First-principles data

Formula; Symmetry; Method; D(E) averaged from about 0.2 eV below to about 0.2 eV above E_F [states/eV per atom]
WP; P63/mmc; r2SCAN meta-GGA; 0.775